Simulation summary

Ge2 Hf1 O8 Ti1 [I-4] (pressurized to 8 GPa) was studied in DFT (r2SCAN), where its (V − V$_{0}$)/V$_{0}$ equals -3.249 %.
S4 Te3 Y4 [C2/m] (+1.2% shear, axes [100] and [010]) was studied in HISS, where its computed smallest direct gap equals 2.405 eV.
Ag2 Co1 Sn1 [P6$_{3}$/mmc] was studied in PBEsol+DMFT, where its largest local d moment surviving at long times in the paramagnet equals 0.553 Bohr magnetons, its maximum short-time (τ = 0) d-shell moment equals 1.448 Bohr magnetons and its mass enhancement m*/m equals 1.778.
MoCr7 [I4/mmm] was studied in r2SCAN+rVV10 (remark: doubtful: a missing or small moment may come from starting with too little spin, or none), where its enthalpy of formation equals 0.26 eV atom⁻¹.